1. orthorhombic Mn₄VPtC₂ [No. 71]: GGA-PBEsol (remark: doubtful: the cell and its end members may not have kept one structure) energy of mixing from V5PtC2 and Mn5PtC2 in the Immm structure -61.23 meV/atom